{"compound": "non-polar orthorhombic (Pbcn) HfO2 with Y on 3.12% of the cation sites and V on 3.12% of the cation sites", "system": "stress-free, one quasi-random Hf30YVO64 cell", "method": "r2SCAN+rVV10", "remark": "not checked against measurements", "energy relative to the polar orthorhombic Pca2_1 phase [meV per formula unit]": 51.8}
{"compound": "tetragonal (P42/nmc) Hf₀.₂₅Zr₀.₇₅O₂:Al with Al at a cation-site fraction of 6.25% and compensating V_O at an O-site fraction of 1.56%", "system": "unstressed, disorder represented by a single Zr₂₃Hf₇Al₂O₆₃ quasirandom cell", "method": "DFT (PBEsol)", "remark": "the same calculation in r2SCAN+rVV10 missed its lab check", "energy relative to the polar orthorhombic Pca2_1 phase [meV per formula unit]": 6.9}
{"compound": "tetragonal (P42/nmc) ZrO₂ co-doped with 3.12 at.% Ba and 3.12 at.% Mo (cation basis)", "system": "unstressed, disorder represented by a single Zr₃₀BaMoO₆₄ quasirandom cell", "method": "r2SCAN meta-GGA", "remark": "the same calculation in r2SCAN+rVV10 missed its lab check", "energy relative to the polar orthorhombic Pca2_1 phase [meV per formula unit]": 2.7}
{"compound": "monoclinic (P21/c) ZrO2 with Mg on 3.12% of the cation sites and W on 3.12% of the cation sites", "system": "stress-free, one quasi-random Zr30MgWO64 cell", "method": "DFT-LDA", "remark": "not checked against measurements", "energy relative to the polar orthorhombic Pca2_1 phase [meV per formula unit]": -38.0}
{"compound": "antipolar orthorhombic (Pbca) Hf0.5Zr0.5O2 with Y on 12.5% of the cation sites and W on 6.25% of the cation sites", "system": "stress-free, one quasi-random Hf13Zr13Y4W2O64 cell", "method": "DFT (PBEsol)", "remark": "not checked against measurements", "energy relative to the polar orthorhombic Pca2_1 phase [meV per formula unit]": -5.2}
{"compound": "praseodymium-doped HfO₂, monoclinic P21/c polymorph, 12.5% cation-site substitution, 3.12% of O sites vacant as compensation", "system": "unstressed, disorder represented by a single Hf₂₈Pr₄O₆₂ quasirandom cell", "method": "DFT (PBEsol)", "remark": "not checked against measurements; the polar phase is strongly distorted", "energy relative to the polar orthorhombic Pca2_1 phase [meV per formula unit]": -22.3}
{"compound": "antipolar Pbca phase of HfO₂ with Ho substituted on 18.8% of the cation sites and 4.69% of the O sites vacant for charge compensation", "system": "unstressed, disorder represented by a single Hf₂₆Ho₆O₆₁ quasirandom cell", "method": "HSE06 on r2SCAN+rVV10 geometries", "remark": "not checked against measurements; the polar phase is strongly distorted; a more distorted form of the stress-free antipolar phase is lower", "energy relative to the polar orthorhombic Pca2_1 phase [meV per formula unit]": 4.2}
{"compound": "tetragonal (P42/nmc) ZrO₂ co-doped with 3.12 at.% Ca and 6.25 at.% Nb (cation basis)", "system": "unstressed, disorder represented by a single Zr₂₉Nb₂CaO₆₄ quasirandom cell", "method": "DFT-LDA", "remark": "the same calculation in r2SCAN+rVV10 missed its lab check", "energy relative to the polar orthorhombic Pca2_1 phase [meV per formula unit]": -4.2}
{"compound": "monoclinic (P21/c) HfO2 with N on 1.56% of the anion sites and H on 1.56% of the anion sites", "system": "stress-free, Hf32O62NH cell", "method": "r2SCAN+rVV10", "remark": "not checked against measurements", "energy relative to the polar orthorhombic Pca2_1 phase [meV per formula unit]": -51.9}
{"compound": "tetragonal (P42/nmc) Hf₀.₅Zr₀.₅O₂ co-doped with Al on 3.12% and Gd on 3.12% of the cation sites, with compensating vacancies on 1.56% of the O sites", "system": "unstressed, disorder represented by a single Hf₁₅Zr₁₅AlGdO₆₃ quasirandom cell", "method": "DFT-LDA", "remark": "the same calculation in r2SCAN+rVV10 missed its lab check", "energy relative to the polar orthorhombic Pca2_1 phase [meV per formula unit]": -1.3}
{"compound": "tetragonal (P42/nmc) HfO₂:Pr with Pr at a cation-site fraction of 6.25% and compensating V_O at an O-site fraction of 1.56%", "system": "unstressed, disorder represented by a single Hf₃₀Pr₂O₆₃ quasirandom cell", "method": "r2SCAN+rVV10", "remark": "this method missed its lab check; the tetragonal cell is distorted, and is tetragonal only on average", "energy relative to the polar orthorhombic Pca2_1 phase [meV per formula unit]": 33.8}
{"compound": "orthorhombic antipolar ZrO₂ (space group No. 61, Pbca) containing magnesium on 6.25% and tungsten on 6.25% of its cation sites", "system": "unstressed, disorder represented by a single Zr₂₈Mg₂W₂O₆₄ quasirandom cell", "method": "DFT-LDA", "remark": "not checked against measurements", "energy relative to the polar orthorhombic Pca2_1 phase [meV per formula unit]": -8.4}
{"compound": "Al,Mo:HfO₂, orthorhombic Pbcn, 12.5% Al + 6.25% Mo on cation sites", "system": "unstressed, disorder represented by a single Hf₂₆Al₄Mo₂O₆₄ quasirandom cell", "method": "HSE06 on r2SCAN+rVV10 geometries", "remark": "not checked against measurements", "energy relative to the polar orthorhombic Pca2_1 phase [meV per formula unit]": -65.6}
{"compound": "tetragonal (P42/nmc) Hf₀.₅Zr₀.₅O₂ co-doped with 6.25 at.% Ca and 12.5 at.% Ta (cation basis)", "system": "unstressed, disorder represented by a single Hf₁₃Zr₁₃Ta₄Ca₂O₆₄ quasirandom cell", "method": "r2SCAN+rVV10", "remark": "this method missed its lab check; the tetragonal cell is distorted, and is tetragonal only on average", "energy relative to the polar orthorhombic Pca2_1 phase [meV per formula unit]": 31.5}
{"compound": "P21/c ZrO₂ with 6.25% of the cations replaced by Ba and 12.5% by Nb", "system": "unstressed, disorder represented by a single Zr₂₆Nb₄Ba₂O₆₄ quasirandom cell", "method": "DFT (PBEsol)", "remark": "not checked against measurements", "energy relative to the polar orthorhombic Pca2_1 phase [meV per formula unit]": -56.4}
{"compound": "(Al, Cl)-codoped ZrO₂ in the antipolar Pbca structure (3.12% cation and 1.56% anion substitution, respectively)", "system": "unstressed, disorder represented by a single Zr₃₁AlO₆₃Cl quasirandom cell", "method": "r2SCAN meta-GGA", "remark": "not checked against measurements", "energy relative to the polar orthorhombic Pca2_1 phase [meV per formula unit]": 3.2}